{"formula": "Bi3Se2S", "sg": "P-3m1, trigonal", "xc": "r²SCAN+rVV10", "bulk modulus [GPa]": 36}
{"formula": "NbZrC2", "sg": "R-3m, rhombohedral", "xc": "PBEsol", "volume [Å³/atom]": 12}
{"formula": "ZrTi3Ge2", "sg": "I4mm", "case": "(001) surface", "xc": "r2SCAN", "surface energy [J/m2]": 1.6}
{"formula": "BaMg2Sb2O8", "sg": "R-3", "xc": "r2SCAN", "volume [Å³/atom]": 14}
{"formula": "Ca2FeO3Br", "sg": "P4/nmm", "xc": "r²SCAN, with HSE06's ε∞", "highest vibration at Γ, with the longitudinal shift [cm⁻¹]": 746}
{"formula": "InAg2", "sg": "C2/c, monoclinic", "xc": "r2SCAN", "net moment [μB/atom]": 0.0}
{"formula": "Ga2Ca3P4", "sg": "C2/c, monoclinic", "xc": "BSE on r²SCAN", "linear dichroism of the P K edge [Mb]": 0.12, "depth of the P K edge's first peak under the conduction band by the Bethe-Salpeter equation [eV]": -2.9}
{"formula": "TiLi2SiO5", "sg": "P4/nmm, tetragonal", "xc": "perturbation theory (r²SCAN+U)", "electronic permittivity, as AMSET was given it": 3.3}